* AlGaSb2(001)/Pb interface: r²SCAN specific interface energy γi 0.419 J m-2
* RbCl(100) on WSe2(0001): r2SCAN+rVV10 with HSE06 band edges valence band offset ΔEv (positive if lower in WSe2) -2.15 eV, conduction band offset ΔEc (positive if lower in WSe2) 2.72 eV
* ZrN(100) deposited on KLaTe2(10-14): r2SCAN+rVV10 shortest interfacial contact distance 2.79 angstrom, interfacial dipole energy -0.915 eV
* La2MgNi16 (R3m), partner: sapphire(0001), face: (0 0 1): GGA-PBEsol PBEsol-calculated work of adhesion of the interface with (0001) sapphire 1.65 J m-2, wetting ratio on the (0001) surface of α-alumina using the PBEsol functional 0.42